Computed values

Q: What does DFT-LDA give for Cd1 Mn1 Se2 in R3m, #160 (remark: not the ground state; without LO-TO splitting)?
A: The highest-frequency Γ mode without LO–TO splitting is 226 1/cm.

Task: estimate the PET-OMat-S (machine-learned potential) result for F5 Lu1 Ni1 in C2/c, #15 (remark: without LO-TO splitting).
Answer: highest-frequency Γ mode without LO–TO splitting 561 1/cm

Q: What does DFT-LDA give for Al1 Au2 In1 Ti2 in P-4m2, #115 (remark: without LO-TO splitting)?
A: The highest-frequency Γ mode without LO–TO splitting is 302 1/cm.

Task: estimate the PET-MAD-S 1.6+D3(BJ) (machine-learned potential) result for Ge1 S2 Se2 Sn1 in Cm, #8 (remark: without LO-TO splitting).
Answer: highest-frequency Γ mode without LO–TO splitting 343 1/cm

Q: What does MACE-MPA-0 (machine-learned potential) give for Al1 As2 In3 Sb2 in P-4m2, #115 (remark: without LO-TO splitting)?
A: The highest-frequency Γ mode without LO–TO splitting is 299 1/cm.

Task: estimate the PET-OMat-S (machine-learned potential) result for Ga1 Ge1 in F-43m, #216 (remark: without LO-TO splitting).
Answer: highest-frequency Γ mode without LO–TO splitting 166 1/cm

Task: estimate the DFT (r2SCAN) result for Ni5Sn2 in P4/mmm (remark: without LO-TO splitting).
Answer: highest-frequency Γ mode without LO–TO splitting 258 1/cm

Task: estimate the DFT (PBEsol) result for Al1 C1 Cu1 Fe2 in P4/mmm, #123 (remark: without LO-TO splitting).
Answer: highest-frequency Γ mode without LO–TO splitting 716 1/cm

Task: estimate the PET-MAD-S 1.6 (machine-learned potential) result for Al3 Ga1 Hf2 in R-3m, #166 (remark: without LO-TO splitting).
Answer: highest-frequency Γ mode without LO–TO splitting 478 1/cm

Task: estimate the SevenNet-0 (machine-learned potential) result for Ga2 Mg1 Se4 in R3m, #160 (remark: without LO-TO splitting).
Answer: highest-frequency Γ mode without LO–TO splitting 301 1/cm

Q: What does MACE-MPA-0 (machine-learned potential) give for Co1 Ir1 Sc4 in P4/mmm, #123 (remark: without LO-TO splitting)?
A: The highest-frequency Γ mode without LO–TO splitting is 230 1/cm.

Task: estimate the DFT (PBEsol) result for As1 Ga1 In4 N4 in I-4m2, #119 (remark: without LO-TO splitting).
Answer: highest-frequency Γ mode without LO–TO splitting 534 1/cm

Task: estimate the PET-OMat-S (machine-learned potential) result for PtNi7Si8 in Cm (remark: without LO-TO splitting).
Answer: highest-frequency Γ mode without LO–TO splitting 419 1/cm

Q: What does DFT-LDA give for Ge1 S1 Se1 in P2, #3 (remark: without LO-TO splitting)?
A: The highest-frequency Γ mode without LO–TO splitting is 402 1/cm.

Q: What does MACE-MPA-0 (machine-learned potential) give for C2 Mn4 Nb1 Pt1 in Immm, #71 (remark: without LO-TO splitting)?
A: The highest-frequency Γ mode without LO–TO splitting is 495 1/cm.

Q: What does DFT (PBEsol) give for Al5 Mo1 Ti6 in Cmmm, #65 (remark: without LO-TO splitting)?
A: The highest-frequency Γ mode without LO–TO splitting is 365 1/cm.

Q: What does SevenNet-l3i5 (machine-learned potential) give for CaBi2ZrO6 in P-6m2 (remark: without LO-TO splitting)?
A: The highest-frequency Γ mode without LO–TO splitting is 626 1/cm.

Q: What does PET-OMat-S (machine-learned potential) give for Ag1 Ga1 Sr2 in R3m, #160 (remark: without LO-TO splitting)?
A: The highest-frequency Γ mode without LO–TO splitting is 158 1/cm.

Task: estimate the PET-OMat-S (machine-learned potential) result for Ba2Mg4PbSn3 in P-4m2 (remark: without LO-TO splitting).
Answer: highest-frequency Γ mode without LO–TO splitting 260 1/cm

Q: What does DFT (PBEsol) give for V3Ta2Al in P4/mmm (remark: without LO-TO splitting)?
A: The highest-frequency Γ mode without LO–TO splitting is 337 1/cm.

Task: estimate the DFT (PBEsol) result for Ca1 O3 Zn2 in I-4m2, #119 (remark: without LO-TO splitting).
Answer: highest-frequency Γ mode without LO–TO splitting 513 1/cm

Task: estimate the MACE-MPA-0 (machine-learned potential) result for Ba1 Ir1 O6 Ta1 in P312, #149 (remark: without LO-TO splitting).
Answer: highest-frequency Γ mode without LO–TO splitting 662 1/cm

Q: What does PET-MAD-S 1.6+D3(BJ) (machine-learned potential) give for CH4N2O in P21212 (at 1 GPa) (remark: without LO-TO splitting)?
A: The highest-frequency Γ mode without LO–TO splitting is 3605 1/cm.

Q: What does DFT (PBEsol) give for Bi1 Cs1 Na2 in Fm-3m, #225 (remark: without LO-TO splitting)?
A: The highest-frequency Γ mode without LO–TO splitting is 117 1/cm.